First-principles data

Calculations on the reaction O-H* + MoCp2H2 → O-MoH(C5H5)2* + H2 (MoCp2H2 = bis(cyclopentadienyl)dihydridomolybdenum) at a full inhibitor layer of (dimethylamino)trimethylsilane (bound by SiMe3(NMe2) + H* → SiC3H9* + C2H7N; 2.8 per nm²), less one molecule per cell, on amorphous SiO2 surface with an OH density of 4.1 nm⁻² (in-plane cell area 1.45 nm², pressure of the gas 10 Pa) with transition-state theory on rev-vdW-DF2//r²SCAN+rVV10 (remark: not checked against measurements; a spectator ligand has slipped on or left its metal; one patch of a glass that a learned potential made; the slab has a lower form; with estimated vibrations) yield a Arrhenius activation energy of the reaction from the adsorbed state (250 °C) of 2.42 eV, a log10 of the rate constant of the reaction from the adsorbed state in s⁻¹ (250 °C) of -10.6, a log10 of the reverse rate constant in s⁻¹ (250 °C) of -4.9 and a log10 of the reaction probability per collision (250 °C) of -22.3.